Q: What does PBEsol on r2SCAN geometries give for substitutional Al on the Ir site in amorphous Ir₄₅Ta₅₅ (average over sites) (remark: the same calculation in r2SCAN missed its lab check; a learned potential made the glass; only 2 sites gave a value; sites were chosen for an easy hop of the host's atom)?
A: The vacancy-mechanism activation energy referenced to Ir self-diffusion, ΔEm − Eb with Eb positive for attraction is 0.08 eV.